Simulation summary

Calculations on Ti_In near the a-HfO2/a-In3GaZn2O8 interface (interface 2, depth 0.9 Å into a-In3GaZn2O8, 6 oxygen neighbors) with hybrid DFT (HSE06) (remark: one site in one model; shallow levels aren't counted) yield an only stable charge state within the gap of amorphous In3GaZn2O8 of 1 e.